Calculated properties

nitrided SiO2 layer on (001)-oriented Si, N atom (bonded to 3 Si at 1.73 to 1.75 Å; 2.7 Å from the defect's centre; 0.3 Å into the amorphous SiO2 from the interface) at a regular Si-Si bond with added O (charge 0; 1.1 Å into the Si from the interface) in a stack by r²SCAN ΔSCF on HSE06 geometries (remark: atoms' shifts narrowly missed their lab check; one small model of the interface) → N 1s binding energy shift with respect to the same atom without the defect -0.03 eV
amorphous SiO2 terminated with free OH groups at 1.4 per nm², etch step (*O)2SiF2 + HF(g) + H2O(g) → (*O)SiF3 + *OH + H2O(g) (HF breaking the Si-O back bond, with H2O as the proton's relay; once the site has reacted with 1 HF), at the Si that starts bonded to F at 1.58, F at 1.58, O at 1.59 and O at 1.60 Å, whose 1.60 Å bond breaks, 1.45 nm² cell by HSE06-D3(BJ)//r²SCAN+rVV10 (remark: not checked against measurements; a better way to the gas may need less; one patch of a glass that a learned potential made; one site of one small amorphous model; the surface is metastable, as it has a lower form) → desorption energy E_des of the volatile product 1.11 eV
B20 CoSi(001) / 7 atomic planes of N-terminated rock-salt TaN(111) / B20 CoSi(001) junction, listed from the bottom up, matched at 5:12:5 surface cells, strained by up to 2.7%, each crystal's close-packed rows turned from the last one's by 7° then 7° by DFT-r2SCAN (remark: an idealized interface; a layer is distorted or partly rebuilt) → net Q_Bader/A of the bottom CoSi -2.4 e/nm², σ_Bader(TaN) 4.7 e/nm², upper-CoSi net Bader charge per unit area -2.3 e/nm²
(0001) face of beta-Si3N4 carrying 6.0 NH2 sites and 6.0 NH sites per nm², band of the N-H stretch of hydrogen-bonded NH bonded to two Si (one mode per cell) at the reacting site after the step N-H* + B2H6 → N-B2H5* + H2, 1.5 nm² cell by rev-vdW-DF2 (remark: not checked against measurements; the product may have lower forms) → out-of-plane IR intensity per cell 22 km/mol
elementary step SiHCl3(ads) → SiHCl2(ads) + Cl(ads) on Ni-terminated δ-Ni2Si(100) (cell axes b < a < c) at Ni precoverage of 22.9 nm⁻², 1.05 nm² cell by harmonic transition-state theory on optB88-vdW//rev-vdW-DF2 (remark: the same calculation in rev-vdW-DF2 missed its lab check on clean surfaces' barriers; an adsorbed state may be short-lived; it may split as it lands; the saddle is mainly another motion than the bond's breaking) → log10 of the forward rate constant in s⁻¹ at 200 °C 10.1, log10 of the forward rate constant in s⁻¹ at 300 °C 10.5, log10 of the forward rate constant in s⁻¹ at 400 °C 10.8
cubic In2O3, erbium-for-indium substitution, C2-symmetric In site, charge +2 by DFT-r2SCAN → on-site force constant of Er along the softest direction 15.9 eV/Å², intermediate principal on-site spring constant k_mid of erbium 20.5 eV/Å², on-site IFC of Er (stiffest axis) 25.6 eV/Å²
diamond (C), pair made of oxygen on a lattice site and germanium on a lattice site, charge -1, spin 1/2, about C1 symmetry, nucleus: C with 4 C at 1.48 to 1.56 Å, 1.48 Å from the atom with the most spin by r²SCAN on HSE06 geometries (remark: in a test radical the isotropic part was over 25% off the all-electron value) → ¹³C isotropic hyperfine parameter a_iso -26.3 MHz, ¹³C anisotropic hyperfine parameter b (A∥ = a + 2b) 1.54 MHz
an N dangling bond (backed by two Si) with added H near the interface of Si3N4 on the polar faces of GaN, 5.4 Å into the amorphous Si3N4 from interface 1, the Ga face, (0001), of GaN against Si3N4 by DFT-r2SCAN (remark: one site in one model; a lower structure may be missing; not checked against measurements) → hydrogen binding energy referenced to the isolated atom (Fermi energy at the center of the GaN bandgap, positive if favorable) 4.64 eV, binding energy relative to an isolated H atom with the Fermi level at the conduction band minimum of GaN (positive = bound) 3.63 eV
amorphous ternary oxide containing indium and gallium in a mole ratio of 2 to 1, Ga atom (bonded to 5 O; 3.38 Å from the defect) at an O vacancy holding one H (charge +1; as H on metal; the missing O was bonded to 2 In and 2 Ga; nearest metals Ga at 1.8 Å, Ga at 2.6 Å, In at 2.7 Å, Ga at 3.5 Å and Ga at 3.5 Å) by DFT-r2SCAN (remark: such values missed their lab check; a learned potential made the glass; includes a lasting rearrangement of the glass) → ⁷¹Ga QCC (C_Q) -15.3 MHz, EFG asymmetry parameter η 0.82
PtAl2 (Fm-3m), La on Pt's site by DFT-r2SCAN → net Bader charge of lanthanum 1.47 e, La magnetic moment 0 μ_B, defect relaxation volume 9.0 Å^3, d_min(La-Pt) 2.84 Å, d_min(La-Al) 3.21 Å
amorphous ternary oxide containing indium and gallium in a mole ratio of 3 to 1, O atom (bonded to 2 In and 1 Ga; 3.68 Å from the defect) at an O vacancy (charge +2; the missing O was bonded to 2 In and 1 Ga; nearest metals Ga at 2.0 Å, In at 2.5 Å, In at 3.0 Å, In at 3.2 Å and Ga at 3.4 Å) by DFT-r2SCAN (remark: not checked against measurements; a learned potential made the glass; includes a lasting rearrangement of the glass; without the cell's charged background, about 0.2 eV higher per unit of positive charge; with the core hole its sign may differ) → initial-state ΔBE(O 1s) vs. the O mean in the defect-free film -0.04 eV, initial-state O 1s core-level binding energy shift relative to the same atom in the defect-free structure 0.04 eV
amorphous In-Ga-Zn oxide (In:Ga:Zn = 3:1:1), O atom (bonded to 2 In and 2 Ga at 1.84 to 2.64 Å), defect-free, quenched sample 8 by LAK on r²SCAN geometries (remark: such values missed their lab check; a learned potential made the glass) → oxygen-17 quadrupolar coupling C_Q 4.43 MHz
Zn6 cluster on freestanding monolayer MoS2 with one in 16 top S atoms missing, lowest form found, unreacted with the surface by DFT-PBEsol (remark: the same calculation in r2SCAN+rVV10 missed its lab check; each separated part has a vacancy of its own; a larger cell may hold a lower, longer shape) → Eb/n relative to isolated adatoms (positive = attractive) -0.06 eV, E_detach (one atom to an isolated adatom) -0.03 eV, binding energy relative to separate adsorbed clusters of 4 and 2 atoms (positive if bound) 0.15 eV, binding energy relative to separate adsorbed clusters of 3 and 3 atoms (positive if bound) 0.00 eV
an adlayer of AlF on Rh(100), 1.16 nm² cell by r²SCAN+rVV10//rev-vdW-DF2 (remark: not checked against measurements; lies above a mixture of thinner and denser layers in rev-vdW-DF2) → E_ads per adsorbate at 5.2 nm⁻² (average, negative = bound) -4.52 eV
TiN(100) (clean surface), C atom (in C2H5; bonded to 3 H and C) of the adsorbed product of the step AlEt3 → AlEt2* + Et*, coverage 0.86 per nm² by r²SCAN ΔSCF on r²SCAN+rVV10 geometries (remark: its lab check passed, but had no case like this; the product may have lower forms) → C 1s binding energy (referenced to the Fermi level, calibrated to one measured line) 285.05 eV
CH3 on Si-terminated CoSi2(111) with 6.3 preadsorbed CH2CHCH2 per nm², 1.12 nm² cell by RPBE//rev-vdW-DF2 (remark: the same calculation in rev-vdW-DF2 missed its lab check on clean surfaces; the surface itself rearranges; the search may have missed a lower arrangement of the layer) → adsorption energy E_ads (negative = bound) -1.53 eV, shift in adsorption energy vs. the clean surface (positive if weaker) 0.37 eV
TiTaN2 (I41/amd), Fe migration by the interstitial mechanism, an ordered alloy by PBEsol on r²SCAN geometries (remark: not checked against measurements) → migration energy along [010] 0.64 eV, Em (3D) 0.64 eV, solution energy at the highest saddle point, relative to bulk Fe 6.34 eV
Re (P6_3/mmc), unsupported 1.34-nm-thick nanosheet with (0001) faces, made, 6 atomic layers, 300 K, current along [11-20] by PBEsol + non-self-consistent spin-orbit coupling on rescaled r²SCAN geometries (remark: not checked against measurements) → Sharvin conductance per unit width 19.1 G₀/nm, ballistic conductance normalised to cross-sectional area 1.11 ×10¹⁵ S/m², ballistic conductance per unit area normalised by its bulk value 1.14, conductivity relative to bulk at the same constant relaxation time 1.16
a Si vacancy near the interface of SiO2 on Si0.75Ge0.25(110) strained to Si, 0.8 Å into the Si0.75Ge0.25 from interface 2, at a site bonded to 1 O + 3 Si, Fermi level at the VBM of Si0.75Ge0.25, against Si by HISS (remark: one site in one model; includes a wider rearrangement of the stack; not checked against measurements) → defect formation energy in charge state -1 3.76 eV
additional O atom in a-W50Si20N30, in one cell, at the most stable site, with nearby atoms W 2.04, W 2.05, W 2.07, W 2.18 Å away, without zero-point energy by DFT-r2SCAN (remark: not checked against measurements; a learned potential made the glass) → solution energy E_sol at the lowest-energy site (per atom, referenced to triplet O2 gas) -3.55 eV
the reaction AlClI2* → AlI2* + Cl* on Al/Co-terminated CoAl(110) precovered with 6.6 Cl per nm², 0.91 nm² cell by rev-vdW-DF2 (remark: this method missed its lab check on clean surfaces' barriers; the program warned about an electronic state; the layer rearranges into a higher form than its reference, and a lower one may exist; no saddle was found on the path) → E_top − E_top(clean surface) for the proposed reaction path, both vs. gas phase 2.11 eV
gas-phase ion-pair formation e⁻ + Hf(NMe2)(OH)3 → Hf(OH)3⁻ + NMe2⁺ (rearranged) + e⁻ by PBE0-D3(BJ)//ωB97X-D3(BJ) (remark: not checked against measurements) → thermochemical threshold Eth(0 K) 9.28 eV
bare Au(111), ordered monolayer of the phosphonic acid C2H7O3P (R-PO(OH)2 → RPO3H* + ½ H2, R = ethyl) by rev-vdW-DF2 (remark: this kind of calculation missed its lab check; without the herringbone reconstruction) → molecular areal density of lowest energy per molecule (candidates 3.43, 3.92 and 4.58) 4.58 molecules/nm²
decomposition of adsorbed Al(CH3CH(CH2)CH3)Cl2 to adsorbed AlCl2 and CH3CH(CH2)CH3 on aluminum-terminated Ni2Al3(10-11) by harmonic transition-state theory on optB88-vdW//rev-vdW-DF2 (remark: the same calculation in rev-vdW-DF2 missed its lab check on barriers) → log10 of the forward rate constant in s⁻¹ at 200 °C 1.3, log10 of the forward rate constant in s⁻¹ at 300 °C 3.3, log10 of the forward rate constant in s⁻¹ at 400 °C 4.7, log10 of the reverse rate constant in s⁻¹ at 300 °C, per site at unit coverages 4.9, log10 of the fraction of gas-phase collisions with the surface that lead to reaction at 300 °C 0.0
ZrSiO4 (I41/amd), Y on Zr's site next to Y on Zr's site, charge -1, spin 1/2, about Cs symmetry, nucleus: Zr with 8 O at 2.12 to 2.30 Å, 4.1 Å from the atom with the most spin by PBEsol on HSE06 geometries (remark: the isotropic part is numerically unsure by about 3 MHz; the isotropic part lacks core polarization) → isotropic ⁹¹Zr HFCC 1.33 MHz
amorphous HfO2 film on amorphous SiO2, interstitial O (charge -2; 2.8 Å into the amorphous HfO2 from the interface; nearest its centre are O at 0.0 Å, Hf at 2.0 Å and Hf at 2.3 Å) in a stack by PBEsol on HSE06 geometries (remark: atoms' shifts narrowly missed their lab check; one small model of the interface; includes a wider rearrangement of the stack; atoms move off their sites) → initial-state shift in the 4f binding energy of one hafnium atom caused by the defect centered 2.0 Å away -0.61 eV, defect-induced initial-state Hf 4f binding-energy shift for one atom 2.3 Å from the defect center (lower-valued of 2 site types at that distance) -0.83 eV, defect-induced Hf 4f XPS binding energy shift in the initial-state approximation for the one atom of the higher-valued of 2 types located 2.3 Å from the center of the defect -0.45 eV, initial-state shift in the 1s binding energy of one oxygen atom caused by the defect centered 2.4 Å away -0.51 eV, initial-state shift in the 1s binding energy of one oxygen atom caused by the defect centered 2.5 Å away -0.34 eV, defect-induced O 1s XPS binding energy shift in the initial-state approximation, averaged over 2 atoms located 2.6 Å from the center of the defect -0.41 eV
oxidation of the Si-Si bond in the silicon cluster model SiH(SiH3)2-SiH3 by H2O2 in aqueous solution, 1 further explicit water, etchant at 1 mol/L, multistep oxidation by DLPNO-CCSD(T)/CBS//B3LYP-D4 plus ωB97M-V/SMD solvation (remark: this method missed its lab check; the change with temperature is unreliable) → log10(k_Eyring/s⁻¹) per bond at 80 °C with 1 mol/L etchant -11.2
grain-boundary diffusion of Sb along the Σ11 (113)[1-10] symmetric tilt boundary of fcc Ir by DFT-r2SCAN (remark: this method missed its lab check) → energy of substitutional Sb above the most favourable Sb configuration there 0.00 eV, E(Sb_Ir + V_Ir pair) − E(most stable Sb state there) 0.57 eV
a-In–Ga–Zn–O with cation ratio In:Ga:Zn = 3:1:2, O atom (neighbours In at 2.13 Å (which has 5 O), In at 2.17 Å (5 O), Zn at 2.20 Å (5 O), In at 2.22 Å (5 O)), defect-free, quenched sample 7, 1 eV broadening, energy scale calibrated to ZnO's measured peak by LAK with a full core hole on r²SCAN geometries (remark: such values missed their lab check; a learned potential made the glass) → rising-edge energy at 0.25 Mb in the O K-edge absorption spectrum 530.67 eV, centre of gravity of the oxygen K-edge X-ray absorption spectrum over 528–548 eV 538.29 eV, location of the 1st of 3 maxima in the O K-edge absorption cross-section 532.2 eV, photon energy of O K-edge absorption peak 2 of 3 537.1 eV, E_peak (O K-edge absorption, peak 3 of 3) 540.3 eV
gaseous SbOF3, name: trifluorooxoantimony by binary-encounter-Bethe (BEB) theory on G0W0 levels//ωB97X-D3(BJ) (remark: not checked against measurements) → electron-impact total ionization cross section (TICS) at 15 eV 0.283 Å², electron-impact total ionization cross section (TICS) at 20 eV 1.44 Å², electron-impact total ionization cross section (TICS) at 30 eV 3.96 Å², electron-impact total ionization cross section (TICS) at 50 eV 6.65 Å², electron-impact total ionization cross section (TICS) at 70 eV 7.72 Å², electron-impact total ionization cross section (TICS) at 100 eV 8.15 Å²
ordered Mg0.75Cd0.25Te (P-43m), iron-for-cadmium substitution, an ordered alloy by r²SCAN+rVV10 → number of unpaired electrons in the +1 charge state 5, number of unpaired electrons in the 0 charge state 4, number of unpaired electrons in the -1 charge state 3, Fe local moment for q = +1 (PAW sphere) 3.65 μ_B, Fe local moment for q = 0 (PAW sphere) 3.44 μ_B, Fe local moment for q = -1 (PAW sphere) 2.77 μ_B
OsAl (Pm-3m), vacancy-mediated silver diffusion, on Al's site, paired with a vacancy of Al by RPBE on r²SCAN geometries (remark: the same calculation in r2SCAN missed its lab check; an upper bound) → diffusion activation energy at constant vacancy concentration 2.31 eV